| compound | space group | functional | remark | result | experiment |
|---|---|---|---|---|---|
| ZnSc2YO | P4/mmm, tetragonal | r²SCAN | - | ε_2 at 0.5 eV excluding the intraband (Drude) term 5.9; ε_2 at 0.75 eV excluding the intraband (Drude) term 13; ε_2 at 1 eV excluding the intraband (Drude) term 17; ε_2 at 1.25 eV excluding the intraband (Drude) term 24; ε_2 at 1.5 eV excluding the intraband (Drude) term 21; ε_2 at 2 eV excluding the intraband (Drude) term 22 | - |
| Sc6YTe8 | Fm-3m, cubic | r2SCAN+rVV10 | - | occupation n_4d per Y atom 2.1; occupation n_3d per Sc atom 1.9; centre of gravity of the occupied Sc 3d states with respect to the Fermi energy -2.94 eV; occupation n_5s per Te atom 1.7; centre of gravity of the occupied Te 5s states with respect to the Fermi energy -12.52 eV; occupation n_5p per Te atom 4.6 | - |
| InHf4C2S | P-6m2, hexagonal | r²SCAN | - | electronic density of states N(E_F) with SO coupling 0.18 per eV per atom | - |
| Al3RuY3Ge2 | P-62m, hexagonal | r²SCAN | metallic, and in good metals electrons carry most of the heat | K/μ 1.36; longitudinal elastic wave velocity (v_l) 5.89 km s⁻¹; speed of sound (transverse waves) 3.59 km s⁻¹; average speed of sound 3.96 km s⁻¹; Debye temp. 436 K; κ_min 0.99 W m-1 K-1 | - |
| Ag2MnB2O6 | R-3, rhombohedral | r2SCAN+U | - | average QTAIM atomic volume of Ag 16.5 Å³; average QTAIM atomic volume of Mn 6.7 Å³; average QTAIM atomic volume of B 1.6 Å³; average QTAIM atomic volume of O 12.2 Å³ | - |
| Al5Zr3 | Cmcm, orthorhombic | r²SCAN | - | real dielectric function ε_1(633 nm) 4.8; ε″(633 nm) 18 | - |
| Na2Al2O(BO3)2 | P-31c | r²SCAN | - | V_zz(Al) -0.40 ×10²¹ V/m²; quadrupole asymmetry parameter for aluminum 0.00; magnitude of the Al quadrupole coupling constant 1.43 MHz; highest NQR transition frequency for Al 0.429 MHz; V_zz(B) 2.67 ×10²¹ V/m²; quadrupole asymmetry parameter for boron 0.00 | - |
| Ga3Sr3Si2 | Cmcm, orthorhombic | r²SCAN | - | V_zz(Si) -2.62 ×10²¹ V/m²; quadrupole asymmetry parameter for silicon 0.26 | - |
| RhPSe | P213 | r²SCAN | - | pressure coefficient of the band gap dE_g/dP 20.7 meV/GPa; calculated band gap volume deformation potential -3.29 eV; calculated logarithmic volume derivative of the minimum direct bandgap -2.03 eV; bulk modulus (K) 159 GPa | - |
| TlRbGeOS2 | C2/m, monoclinic | r2SCAN+rVV10 | - | electron effective mass at 9° from the a axis 0.56 m0; conduction-band effective mass at 9° from the normal to the (001) plane 1.4 m0; effective electron mass in the b direction 2.1 m0 | - |
| Cs2CaC2O6 | R-3m, rhombohedral | r²SCAN | - | m_e* 1.10 m0 | - |
| SrY3Co | Pm-3m | r²SCAN | - | magnetic moment 0.00 μB per atom | - |
| Al3IrRh2Zr3 | P-62m, hexagonal | r²SCAN | - | absorption cross section per particle volume (C_abs/V) for a small sphere immersed in water, 400 to 700 nm 12 μm²/μm³; absorption cross section per particle volume (C_abs/V) for a small sphere immersed in water, 700 to 1350 nm 5.1 μm²/μm³ | - |
| ZnCu2 | Cmcm, orthorhombic | r²SCAN | - | G 48.5 GPa; E 131 GPa; Poisson's coefficient ν 0.35; density 8.83 g/cm^3; bulk modulus (K) 144 GPa; universal anisotropy 0.49 | ZnCu2 (phase not stated): Young's modulus 99.665 GPa (transverse vibrations) |
| Rb2YPuSe4 | P2/m | r2SCAN+rVV10 | - | magnetic moment 0.62 μB per atom | - |
| Ni12Sc2Ge7 | P-6, hexagonal | r²SCAN | - | formation energy per atom -0.45 eV atom⁻¹ | - |
| Cu4La3Ge4 | Immm, orthorhombic | r²SCAN | - | ε_2 at 3 eV excluding the intraband (Drude) term 17; ε_2 at 5 eV excluding the intraband (Drude) term 9.7 | - |
| Al8Cu4Ce | I4/mmm, tetragonal | r²SCAN | - | plasma frequency 3.78 eV; root mean square (RMS) electron velocity on the Fermi surface 5.56 ×10⁵ m/s; figure of merit ρ_0λ 20.6 ×10⁻¹⁶ Ω m²; minimum unscreened plasma frequency 3.74 eV; maximum Drude plasma frequency 3.85 eV; product of bulk resistivity and mean free path (ρ_0λ) along the optimal axis 19.0 ×10⁻¹⁶ Ω m² | - |
| Pd9MnV2 | P4/mmm, tetragonal | r²SCAN | - | average QTAIM atomic volume of V 10.1 Å³; average QTAIM atomic volume of Mn 11.1 Å³; average QTAIM atomic volume of Pd 16.1 Å³ | - |
| AgCa2Ge | P4/mmm, tetragonal | r²SCAN | - | occupation n_4d per Ag atom 9.9; centre of gravity of the occupied Ag 4d states with respect to the Fermi energy -4.98 eV; occupation n_4s per Ge atom 1.8; centre of gravity of the occupied Ge 4s states with respect to the Fermi energy -8.03 eV; occupation n_4p per Ge atom 3.7; centre of gravity of the occupied Ge 4p states with respect to the Fermi energy -1.80 eV | - |
| WCuCa2O6 | P2_1/c, monoclinic | r²SCAN | - | pressure coefficient of the band gap dE_g/dP -13.0 meV/GPa; calculated band gap volume deformation potential 1.90 eV; calculated logarithmic volume derivative of the minimum direct bandgap 1.73 eV; log-log slope of magnetic moment versus volume -0.04; bulk modulus (K) 146 GPa | - |
| AuMnF6 | C2/c, monoclinic | r2SCAN+U | - | elastic stiffness constant C44 15.7 GPa; elastic stiffness constant C55 36.9 GPa; elastic stiffness constant C66 7.5 GPa; elastic stiffness constant C15 14.9 GPa; elastic stiffness constant C25 -10.4 GPa; elastic stiffness constant C35 18.5 GPa | - |
| InScZnTe3 | Pnma, orthorhombic | r2SCAN+rVV10 | - | occupation n_5p per In atom 1.1; occupation n_5s per Te atom 1.8; centre of gravity of the occupied Te 5s states with respect to the top of the valence band -11.34 eV; occupation n_5p per Te atom 4.7; centre of gravity of the occupied Te 5p states with respect to the top of the valence band -2.75 eV | - |
| PdAg2Cs3Br9 | P-3m1, trigonal | r2SCAN+rVV10 | - | plasma frequency 1.73 eV; root mean square (RMS) electron velocity on the Fermi surface 3.70 ×10⁵ m/s; figure of merit ρ_0λ 63.2 ×10⁻¹⁶ Ω m²; minimum unscreened plasma frequency 1.72 eV; maximum Drude plasma frequency 1.75 eV; product of bulk resistivity and mean free path (ρ_0λ) along the optimal axis 60.2 ×10⁻¹⁶ Ω m² | - |
| RbTl2MnI6 | P1 | r2SCAN+U+rVV10 | - | average QTAIM atomic volume of Rb 30.4 Å³; average QTAIM atomic volume of Tl 31.4 Å³; average QTAIM atomic volume of Mn 15.2 Å³; average QTAIM atomic volume of I 50.4 Å³ | - |
| Hf3PuNa4S8 | R-3m, rhombohedral | r²SCAN | - | maximum local spin magnetic moment μ_spin within a sphere 4.83 μB | - |
| Ga2Ag5Sr | Immm, orthorhombic | r²SCAN | - | occupation n_4d per Ag atom 9.8; centre of gravity of the occupied Ag 4d states with respect to the Fermi energy -4.94 eV; occupation n_4s per Ga atom 1.5; centre of gravity of the occupied Ga 4s states with respect to the Fermi energy -6.40 eV; occupation n_4p per Ga atom 2.8; centre of gravity of the occupied Ga 4p states with respect to the Fermi energy -2.47 eV | - |
| sillenite-type Bi12SiO20 | - | r²SCAN | - | occupation n_2p per O atom 5.0; centre of gravity of the occupied O 2p states with respect to the top of the valence band -2.32 eV | - |
| FeRaF6 | C2/m, monoclinic | r2SCAN+U | - | distance between the nearest iron and fluorine atoms 1.76 angstrom; distance between the nearest radium and fluorine atoms 2.82 angstrom | - |
| Ti2PdZn5 | I4/mmm | r²SCAN | - | 3d-projected local density of states at the Fermi level per eV per titanium atom 0.75; 4d-projected local density of states at the Fermi level per eV per palladium atom 0.14; 3d-projected local density of states at the Fermi level per eV per zinc atom 0.009 | - |
| WRb3H7 | Fmm2, orthorhombic | r²SCAN | - | calculated VBM–CBM gap 1.91 eV | - |
| NbRh | Pmma | r²SCAN | - | calculated VBM–CBM gap 0.00 eV | band gap 0 eV (B19, a metal, no gap) |